First-principles data

When cubic SrCaAgGe in F4̄3m, #216 is calculated with r²SCAN, the λ_dip (reflectance) is 510 nm and the minimum reflectance of the dip is 49 %.
When monoclinic Rb₂GeOSeS in C2/m, #12 is calculated with r2SCAN+rVV10, the average net Bader charge per Rb atom is 0.83 e, the average net Bader charge per Ge atom is 1.73 e, the average net Bader charge per O atom is -1.30 e, the average net Bader charge per Se atom is -0.99 e and the average net Bader charge per S atom is -1.08 e.
We ran r2SCAN with spin–orbit coupling on monoclinic Hg₃Se₂Br₂ in C2/m, #12 and found that its valence-band spin splitting Δ_v is 0.00 meV, its k-linear spin-splitting coefficient of the valence band is 0.00 eV Å, its spin splitting Δ_CB is 0.00 meV and its CB spin-splitting coefficient α is 0.00 eV Å.
When monoclinic Rh₃Zn₂In₂ in C2/m, #12 is calculated with r²SCAN, the volume is 16.0 Å^3/atom.
We ran r2SCAN+rVV10 on triclinic C₂₀H₄₀N₄P₂ in P1̄, #2 and found that its hole effective mass along [11̄0] is 2.5 m_e and its hole effective mass m_h* at 25° to the [110] axis is 8.1 m_e.
When tetragonal CoNiGa₂ in P4/mmm, #123 is calculated with r²SCAN, the electric field gradient (EFG) V_zz at cobalt nuclei is 0.06 ×10²¹ V/m², the (V_xx − V_yy)/V_zz at the Co site is 0.00, the absolute value of the nuclear quadrupole coupling constant of cobalt is 0.619 MHz, the highest pure quadrupole resonance frequency of cobalt is 0.133 MHz, the electric field gradient (EFG) V_zz at nickel nuclei is -0.63 ×10²¹ V/m² and the (V_xx − V_yy)/V_zz at the Ni site is 0.00.
When orthorhombic YZn₂Al in Cmcm, #63 is calculated with r²SCAN, the orbital-resolved DOS at E_F for Y 4d (eV⁻¹ per Y atom) is 1.07, the orbital-resolved DOS at E_F for Zn 3d (eV⁻¹ per Zn atom) is 0.013 and the orbital-resolved DOS at E_F for Al 3p (eV⁻¹ per Al atom) is 0.37.
We ran r²SCAN on cubic RhIrGaAl in F4̄3m, #216 and found that its L* value is 73, its CIELAB a* is 0.00, its b* value is 2 and its chroma in the CIE L*a*b* colour space is 2.
When rhombohedral Y₂CrFe in R3m, #160 is calculated with r²SCAN, the mean Cr spin magnetic moment including the spin polarization it induces is 2.63 μB and the mean Fe spin magnetic moment including the spin polarization it induces is 1.75 μB.
When Sn-119 Mossbauer data on tetragonal MnPtSnO₆ in P4₂nm, #102 is calculated with r²SCAN, the δ_IS (Sn, rel. to CaSnO₃ or SnO₂) is 0.15 mm/s, the quadrupole splitting ΔE_Q of Sn is 0.57 mm/s, the electric field gradient (EFG) V_zz at tin nuclei is -6.16 ×10²¹ V/m² and the (V_xx − V_yy)/V_zz at the Sn site is 0.86.
We ran r²SCAN on orthorhombic V₂W₅Cr in Pbam, #55 and found that its bulk resistivity times mean free path along the axis where the product is largest is 14.9 ×10⁻¹⁶ Ω m².
When cubic HfTaFe₄ in F4̄3m, #216 is calculated with r²SCAN, the occupation n_5d per Hf atom is 3.2, the E_F-referenced center of mass of the occupied Hf 5d partial DOS is -2.71 eV, the occupation n_5d per Ta atom is 4.0, the E_F-referenced center of mass of the occupied Ta 5d partial DOS is -2.68 eV, the occupation n_3d per Fe atom is 6.7 and the E_F-referenced center of mass of the occupied Fe 3d partial DOS is -2.71 eV.
We ran r²SCAN on Y5ScP6 in C2/m and found that its occupation n_4d per Y atom is 2.0, its occupation n_3d per Sc atom is 1.7, its occupation n_3p per P atom is 4.0 and its E_F-referenced center of mass of the occupied P 3p partial DOS is -2.24 eV.
We ran r²SCAN on Sr2Au4In3Sn in P-4m2 and found that its volume is 25.1 Å^3/atom.
When CaAlTaO5 in P21/c is calculated with r²SCAN, the effective mass of electrons is 1.20 m_e.
We ran r²SCAN on VFe2Pd in P4/mmm and found that its electronic density of states at the Fermi level N(E_F) is 0.56 per eV per atom.
We ran r²SCAN on HfZr2Rh2CuAl3 in Amm2 and found that its electronic density of states at the Fermi level N(E_F) is 0.28 per eV per atom.
When SrFeF5 in Immm is calculated with r2SCAN+U, the electric field gradient (EFG) V_zz at strontium nuclei is 7.90 ×10²¹ V/m², the (V_xx − V_yy)/V_zz at the Sr site is 0.11, the absolute value of the nuclear quadrupole coupling constant of strontium is 58.2 MHz, the highest pure quadrupole resonance frequency of strontium is 9.70 MHz, the electric field gradient (EFG) V_zz at iron nuclei is -6.08 ×10²¹ V/m² and the (V_xx − V_yy)/V_zz at the Fe site is 0.69.
We ran r2SCAN+rVV10 on monoclinic Hg₂CdTe₃ in Cc, #9 and found that its Pugh's ratio B/G is 3.23, its longitudinal speed of sound is 2.91 km/s, its shear wave velocity is 1.36 km/s, its Debye sound velocity v_D is 1.53 km/s, its Debye temperature is 140 K and its theoretical minimum κ_L is 0.29 W m⁻¹ K⁻¹.
When orthorhombic CaLaAu₁₀ in Pmmm, #47 is calculated with r²SCAN, the occupation n_5d per La atom is 2.1, the E_F-referenced center of mass of the occupied La 5d partial DOS is -3.30 eV, the occupation n_4f per La atom is 0.2, the E_F-referenced center of mass of the occupied La 4f partial DOS is -2.76 eV, the occupation n_5d per Au atom is 9.7 and the E_F-referenced center of mass of the occupied Au 5d partial DOS is -4.71 eV.
We ran r2SCAN shifted to the HSE06 gap on orthorhombic ordered In₀.₅Al₀.₅N in Pna2₁, #33 and found that its static refractive index n(0) is 2.26, its electronic contribution to the dielectric constant is 5.09, its optical constant n at 589 nm is 2.36, its Δn (long-wavelength limit) is 0.054, its optical birefringence at 589 nm is 0.068 and its Abbe value is 13.
We ran r2SCAN+rVV10 shifted to the HSE06 gap on monoclinic CsDy(C₂O₄)(SO₄)·H₂O in P2₁/c, #14 (remark: 4f levels left out) and found that its absorption threshold for vertical transitions at α = 1 μm⁻¹ is 5.34 eV, its calculated absorption onset energy minus bandgap is 0.09 eV, its absorption threshold for vertical transitions at α = 10 μm⁻¹ is 6.70 eV, its direct optical absorption coefficient α at λ = 589 nm is 0.00 per μm and its theoretical maximum power conversion efficiency of a 0.5 μm thick solar cell from direct absorption is 0.0 %.
We ran r2SCAN+U on monoclinic Li₂MoOF₅ in Cm, #8 and found that its hole effective mass m_h* at 9° to the [101] axis is 12 m_e, its hole effective mass along [010] is 12 m_e and its hole effective mass m_h* at 5° to the [101̄] axis is 35 m_e.
We ran r2SCAN with spin–orbit coupling on monoclinic GaRhSe₃ in P2₁/m, #11 and found that its valence-band spin splitting Δ_v is 0.00 meV, its k-linear spin-splitting coefficient of the valence band is 0.00 eV Å, its spin splitting Δ_CB is 0.00 meV and its CB spin-splitting coefficient α is 0.00 eV Å.